With PBEsol, we obtain for PtPdNi2Si4 (Pm, #6) (-1.2% equibiaxial strain in (100)) an electronic density of states near the Fermi level (within about 0.4 eV) of 0.270 states/eV per atom, a strain energy of 3.816 meV atom⁻¹ and a direction-averaged in-plane stress σip (positive for tension) of -3.652 GPa. Calculations on FeZnO2 (C2/m, #12) with r2SCAN (remark: not the ground state; doubtful) yield an electronic density of states near the Fermi level (within about 0.4 eV) of 0.407 states/eV per atom. Calculations on LiAuSb (P-43m, #215) with PBEsol yield an electronic density of states near the Fermi level (within about 0.4 eV) of 0.422 states/eV per atom. With PBEsol, we obtain for NbMoO4 (C2/m, #12) (ε_biax = +2.4% in the (010) plane, all other strains zero) an electronic density of states near the Fermi level (within about 0.4 eV) of 0.334 states/eV per atom, a strain energy of 16.12 meV atom⁻¹ and a direction-averaged in-plane stress σip (positive for tension) of 9.475 GPa.